Simulation summary

tetragonal LaTiTaIr₂ (space group No. 119); r2SCAN; states at the Fermi level 0.58 per eV per atom
tetragonal LaIrAuGe₂ (space group No. 129); r2SCAN; states at the Fermi level 0.49 per eV per atom
orthorhombic Y₂CoPt (space group No. 38); r2SCAN; states at the Fermi level 0.79 per eV per atom
tetragonal V₅B₂Sb (space group No. 140); r2SCAN; states at the Fermi level 0.41 per eV per atom